{"formula": "4H-carborundum", "sg": "P63mc", "case": "vacant carbon site next to an arsenic substitutional on silicon (VC–AsSi), on the hexagonal C and hexagonal Si sites, net moment 1 μB at charge +2 and 0 μB at charge +1", "xc": "HISS + one-dimensional multiphonon theory with HSE06 coupling", "remark": "other routes probably dominate; depends on where the coupling is taken; such values missed their lab check badly, and real capture can be far faster", "direct multiphonon capture cross-section at 300 K (hole capture at charge +1) [cm²]": 1e-21}
{"formula": "monoclinic hafnium dioxide", "sg": "P21/c", "case": "vacant hafnium site (VHf), total magnetic moment 1 μB for q = -3 and 0 μB for q = -4", "xc": "HSE06 + one-dimensional multiphonon theory", "remark": "one charge is never the lowest (negative U); the carrier changes its orbital on the way; the host also self-traps holes; from an extrapolated curve; other routes probably dominate; such values missed their lab check badly, and real capture can be far faster", "direct multiphonon capture cross-section at 300 K (hole capture at charge -4) [cm²]": 5.3e-15, "direct multiphonon capture cross-section at 150 K (hole capture at charge -4) [cm²]": 6.6e-15, "direct multiphonon capture cross-section at 450 K (hole capture at charge -4) [cm²]": 4.9e-15, "direct multiphonon capture coefficient at 300 K (hole capture at charge -4) [cm³/s]": 3.5e-08, "activation energy of the capture cross-section near 300 K (hole capture at charge -4) [eV]": 0.00}
{"formula": "α-gallium mononitride", "case": "nitrogen antisite on the gallium site (NGa), total magnetic moment 1 μB for q = +1 and 0 μB for q = 0", "xc": "HISS + one-dimensional multiphonon theory with HSE06 coupling", "remark": "other routes probably dominate; depends on where the coupling is taken; such values missed their lab check badly, and real capture can be far faster", "direct multiphonon capture cross-section at 300 K (electron capture at charge +1) [cm²]": 2.6e-21}
{"formula": "diamond cubic Si", "sg": "Fd-3m", "case": "interstitial H, net spin 1 μB at charge 0 and 0 μB at charge -1, in a metastable form at charge 0", "xc": "HSE06 + one-dimensional multiphonon theory", "remark": "one charge is never the lowest (negative U); other routes probably dominate; such values missed their lab check badly, and real capture can be far faster", "direct multiphonon capture cross-section at 300 K (electron capture at charge 0) [cm²]": 1.7e-19, "direct multiphonon capture cross-section at 150 K (electron capture at charge 0) [cm²]": 7.2e-21, "direct multiphonon capture cross-section at 450 K (electron capture at charge 0) [cm²]": 1.7e-18, "direct multiphonon capture coefficient at 300 K (electron capture at charge 0) [cm³/s]": 3.6e-12, "activation energy of the capture cross-section near 300 K (electron capture at charge 0) [eV]": 0.14}
{"formula": "bixbyite indium sesquioxide", "sg": "Ia-3", "case": "nickel substitutional on indium (NiIn), 6-fold O-coordinated In site, mean distance 2.18 Å, total magnetic moment 0 μB for q = +1 and 1 μB for q = 0", "xc": "r2SCAN + one-dimensional multiphonon theory with HSE06 coupling", "remark": "the host also self-traps holes; other routes probably dominate; such values missed their lab check badly, and real capture can be far faster", "direct multiphonon capture cross-section at 300 K (hole capture at charge 0) [cm²]": 2.7e-16}
{"formula": "indium gallium zinc oxide (InGaZnO4)", "sg": "P2/m", "case": "osmium substitutional on gallium (OsGa), no cation disorder, net spin moment per supercell 1 μB in charge state +2 and 0 μB in charge state +1", "xc": "r2SCAN + one-dimensional multiphonon theory with HSE06 coupling", "remark": "the spin is unsure; such values missed their lab check badly, and real capture can be far faster", "direct multiphonon capture cross-section at 300 K (hole capture at charge +1) [cm²]": 1.4e-20}
{"formula": "low quartz (silicon(IV) oxide)", "case": "copper interstitial defect (Cu_i), total spin moment of 1 μB in the 0 charge state and 0 μB in the -1 charge state, with a metastable structure in the -1 charge state", "xc": "r2SCAN + one-dimensional multiphonon theory with HSE06 coupling", "remark": "one charge is never the lowest (negative U); such values missed their lab check badly, and real capture can be far faster", "direct multiphonon capture cross-section at 300 K (electron capture at charge 0) [cm²]": 8.4e-14}
{"formula": "diamond (carbon)", "case": "vacancy (VC), total magnetic moment 1 μB for q = +1 and 0 μB for q = 0", "xc": "HSE06 + one-dimensional multiphonon theory", "remark": "the spin is unsure; may be a broken-symmetry spin state; other routes probably dominate; such values missed their lab check badly, and real capture can be far faster", "direct multiphonon capture cross-section at 300 K (hole capture at charge 0) [cm²]": 1.1e-18, "direct multiphonon capture cross-section at 150 K (hole capture at charge 0) [cm²]": 1.4e-18, "direct multiphonon capture cross-section at 450 K (hole capture at charge 0) [cm²]": 1.3e-18, "direct multiphonon capture coefficient at 300 K (hole capture at charge 0) [cm³/s]": 1.7e-11, "activation energy of the capture cross-section near 300 K (hole capture at charge 0) [eV]": 0.00}
{"formula": "disilicon dinitride oxide (Si2N2O)", "sg": "Cmc21", "case": "vacant silicon site (VSi), total spin moment of 0 μB in the -2 charge state and 1 μB in the -3 charge state, with a metastable structure in the -2 charge state", "xc": "HISS + one-dimensional multiphonon theory with HSE06 coupling", "remark": "a lower electronic state was found; the carrier changes its orbital on the way; one vibration describes it poorly; from an extrapolated curve; the repulsion is overstated; such values missed their lab check badly, and real capture can be far faster", "direct multiphonon capture cross-section at 300 K (electron capture at charge -2) [cm²]": 2.5e-24}
{"formula": "zinc-blende InP", "sg": "F-43m", "case": "Ga on P's site, net spin 2 μB at charge 0 and 1 μB at charge -1", "xc": "DD-r2SCAN + one-dimensional multiphonon theory with HSE06 coupling", "remark": "the spin is unsure; the carrier changes its orbital on the way; from an extrapolated curve; other routes probably dominate; depends on where the coupling is taken; such values missed their lab check badly, and real capture can be far faster", "direct multiphonon capture cross-section at 300 K (electron capture at charge 0) [cm²]": 8.2e-22}
{"formula": "beta-trisilicon tetranitride", "case": "tantalum substitutional on silicon (TaSi), total magnetic moment 0 μB for q = +1 and 1 μB for q = 0", "xc": "HSE06 + one-dimensional multiphonon theory", "remark": "other routes probably dominate; such values missed their lab check badly, and real capture can be far faster", "direct multiphonon capture cross-section at 300 K (electron capture at charge +1) [cm²]": 3.9e-22, "direct multiphonon capture cross-section at 150 K (electron capture at charge +1) [cm²]": 2.5e-22, "direct multiphonon capture cross-section at 450 K (electron capture at charge +1) [cm²]": 1.1e-21, "direct multiphonon capture coefficient at 300 K (electron capture at charge +1) [cm³/s]": 5.4e-15, "activation energy of the capture cross-section near 300 K (electron capture at charge +1) [eV]": 0.04}
{"formula": "monoclinic gallia", "case": "tungsten substitutional on gallium (WGa), 6-fold O-coordinated Ga site, mean distance 2.00 Å, total magnetic moment 0 μB for q = +3 and 1 μB for q = +2", "xc": "HSE06 + one-dimensional multiphonon theory", "remark": "from an extrapolated curve; other routes probably dominate; depends on where the coupling is taken; such values missed their lab check badly, and real capture can be far faster", "direct multiphonon capture cross-section at 300 K (electron capture at charge +3) [cm²]": 4.8e-17, "direct multiphonon capture cross-section at 150 K (electron capture at charge +3) [cm²]": 2.6e-17, "direct multiphonon capture cross-section at 450 K (electron capture at charge +3) [cm²]": 1.1e-16, "direct multiphonon capture coefficient at 300 K (electron capture at charge +3) [cm³/s]": 1.1e-09, "activation energy of the capture cross-section near 300 K (electron capture at charge +3) [eV]": 0.05}
{"formula": "zincite (zinc monoxide)", "case": "vacant zinc site (VZn), total magnetic moment 1 μB for q = -1 and 0 μB for q = -2", "xc": "HISS + one-dimensional multiphonon theory with HSE06 coupling", "remark": "from an extrapolated curve; near or past the s-wave limit, so it only shows fast capture; depends on where the coupling is taken; such values missed their lab check badly, and real capture can be far faster", "direct multiphonon capture cross-section at 300 K (hole capture at charge -2) [cm²]": 2e-14}
{"formula": "alpha-aluminium oxide", "case": "chromium substitutional on aluminum (CrAl), total magnetic moment 1 μB for q = +2 and 2 μB for q = +1", "xc": "r2SCAN + one-dimensional multiphonon theory with HSE06 coupling", "remark": "such values missed their lab check badly, and real capture can be far faster", "direct multiphonon capture cross-section at 300 K (hole capture at charge +1) [cm²]": 5.8e-23}
{"formula": "HfZrO4", "sg": "Pc", "case": "Pt on Hf's site, net spin 1 μB at charge -3 and 0 μB at charge -4", "xc": "HSE06 + one-dimensional multiphonon theory", "remark": "it has rearranged away from the named sites; one charge is never the lowest (negative U); one vibration describes it poorly; the repulsion is overstated; such values missed their lab check badly, and real capture can be far faster", "direct multiphonon capture cross-section at 300 K (electron capture at charge -3) [cm²]": 2.3e-20, "direct multiphonon capture cross-section at 150 K (electron capture at charge -3) [cm²]": 8.4e-22, "direct multiphonon capture cross-section at 450 K (electron capture at charge -3) [cm²]": 1.1e-19, "direct multiphonon capture coefficient at 300 K (electron capture at charge -3) [cm³/s]": 2e-13, "activation energy of the capture cross-section near 300 K (electron capture at charge -3) [eV]": 0.11}